Calculated properties

formula, case, theory, remark, "Ec,int from the path's maximum slope, forward direction [MV/cm]", "ideal coercive field from the steepest point of the switching energy profile, backward [MV/cm]"
"polar orthorhombic (Pca21) ZrO2 with Gd on 6.25% of the cation sites, Ti on 3.12% of the cation sites and compensating vacancies on 1.56% of the O sites", "stress-free, one quasi-random Zr29Gd2TiO63 cell, uniform polarization reversal through the tetragonal structure", r²SCAN, the same calculation in r2SCAN+rVV10 missed its lab check; real films switch at far lower fields, 6.7, 5.6